AuPdV₂S₄ (No. 164) by HSE -> DOS near EF (about ±0.4 eV) 0.234 states/eV per atom
TaTi₃C₂ (No. 194), P incorporated on the C sublattice, 1/16 substitution by HSE -> DOS near EF (about ±0.4 eV) 0.459 states/eV per atom
Pd3AgSe6 (R3), neutral Se-on-Pd antisite (site 2 of 3), 40-atom cell by r²SCAN -> DOS near EF (about ±0.4 eV) 0.460 states/eV per atom
WTa₂HfC₄ (No. 160), vanadium incorporated on the Hf sublattice (site 1 of 2), 25% V doping by GGA-PBEsol -> DOS near EF (about ±0.4 eV) 0.342 states/eV per atom